hexagonal HfN2Nb in P-6m2, 1/1 superlattice
functional: GGA-PBEsol
polycrystalline transverse sound velocity: 3.924 km/s
Debye temperature derived from elastic moduli: 585.6 K

orthorhombic AgLaSeSrTe2 in Cmcm
functional: GGA-PBEsol
polycrystalline transverse sound velocity: 1.915 km/s
Debye temperature derived from elastic moduli: 205.9 K